DFT results

crystal  system  functional  remark  energy relative to 2 perovskite SrHfO3 + 1 rock-salt SrO [meV per formula unit]
RP-structured Sr3Hf2O7  relaxed to zero stress  DFT-PBEsol  not checked against measurements  62.0